First-principles data

W2MoS5Se in Cm, #8 by MACE-MPA-0+D3(BJ) (machine-learned potential) -> enthalpy of formation -0.9 eV/atom
D03 Mg3La by PBE+D3 (remark: doubtful: it includes the strain energy of another functional's geometry) -> enthalpy of formation -0.1 eV/atom [expt.: formation enthalpy -12.9 kcal/mol (298 K)]